tetragonal Hf3AgCu2 (space group P4/mmm) / HSE06 / calculated energy gap 0.00 eV
monoclinic Ag3As11 (space group Cm), biaxially strained by +2% in the (001) plane / HSE06 (remark: without LO-TO splitting) / highest-frequency Γ mode without LO–TO splitting 278 cm-1
In2GaAlN4 (space group P3m1) / PET-OMAD-S (machine-learned potential) / ΔHf -0.44 eV per atom
orthorhombic Hf3TaCN3 (space group Pmm2) / GGA-PBEsol / volume 11.3 Å³ per atom
monoclinic TaWMo2C4 (space group P2/m) / HISS+SOC / calculated energy gap 0.00 eV
orthorhombic Hf2CrN3 (space group Immm), (001) plane strained biaxially by +1.5%, remaining dimensions unchanged / GGA-PBEsol / electronic density of states near the Fermi level (within about 0.2 eV) 0.301 states/eV per atom / spin polarisation near the Fermi level -24.37 % / highest spin moment of any atom 2.244 μB / mean in-plane normal stress in the tension-positive convention 8.651 GPa
orthorhombic Hf2ZrAl3 (space group Cmmm) / GGA-PBEsol / bulk modulus B 115 GPa
Rb2MnSnS4 (space group I-42m) / r2SCAN+rVV10 / ΔHf -1.17 eV per atom
cubic Sc2HgIn (space group Fm-3m) / AM05 / lowest Γ-point phonon frequency excluding acoustic modes (imaginary reported as negative) 89.53 cm-1
orthorhombic Ta2Nb2AsN3 (space group Pmm2), biaxially strained by +1.6% in the (001) plane / rSCAN / calculated minimum direct band gap 0.351 eV
monoclinic sodium hydrosulfide (NaHS) (space group P2_1/m) / r²SCAN (remark: without LO-TO splitting) / highest-frequency Γ mode without LO–TO splitting 2635 cm-1
trigonal GeSi5 (space group P3m1) / r²SCAN (remark: without LO-TO splitting) / highest-frequency Γ mode without LO–TO splitting 507 cm-1